{"formula": "BiIrZr", "sg": "F4̄3m", "xc": "r2SCAN meta-GGA", "shear modulus G [GPa]": 62.9, "Young's modulus [GPa]": 165, "Poisson coefficient": 0.31, "crystallographic density Dx [g cm⁻³]": 12.2, "bulk modulus B [GPa]": 146, "universal anisotropy index A^U": 0.01}